gas-phase dissociation SbH(NEtMe)2⁺ → Sb(NEtMe)2⁺ + H / ωB97M-V//ωB97X-D3(BJ) (remark: not checked against measurements) / D(0 K): 1.54 eV
Ti (space group P63/mmc), Hf migration by the vacancy mechanism, on Ti's site, paired with a vacancy of Ti / RPBE on r2SCAN geometries (remark: the same calculation in r2SCAN missed its lab check on differences between solutes; a structure wasn't relaxed in its final electronic state) / activation energy of diffusion with equilibrium vacancies: 2.54 eV / Q at fixed vacancy concentration: 0.46 eV
amorphous InGaO_x (In/Ga = 2/1), nearest metal to an H on metal at an O vacancy holding one H (charge +1) / LAK on r2SCAN geometries (remark: such values missed their lab check; a learned potential made the glass; some sites aren't minima in HSE06; some sites include a lasting rearrangement of the glass) / ⁷¹Ga nuclear quadrupole coupling constant C_Q (mean absolute value, 14 sites with Ga in that position): 15.7 MHz / minimum magnitude of C_Q(⁷¹Ga) over 14 such Ga sites: 7.0 MHz / maximum absolute ⁷¹Ga quadrupolar coupling constant C_Q among 14 sites where that atom is Ga: 24.6 MHz / SD (1σ) of absolute ⁷¹Ga C_Q values (14 Ga sites): 6.3 MHz / average absolute ⁷¹Ga C_Q of the 7 Ga sites with 3 O bonds and 1 H bonds: 19.8 MHz / average absolute ⁷¹Ga C_Q of the 6 Ga sites with 4 O bonds and 1 H bonds: 12.5 MHz
silicon (space group Fd-3m, #227), ordered alloy with N substituting for 1 of 16 Si atoms, neutral Si15N cell of symmetry R3m, in tension along [111], other stresses relaxed / RPBE (remark: the cell distorts with no load, and only one orientation of that was followed) / true stress at 15% elongation: 14.6 GPa / true stress at 17.5% elongation: 14.7 GPa / true stress at 18.8% elongation: 14.6 GPa / true stress at 20% elongation: 13.9 GPa